SrSnS3 (space group Pnma); r2SCAN meta-GGA; calculated minimum vertical band gap in the presence of SOC: 1.41 eV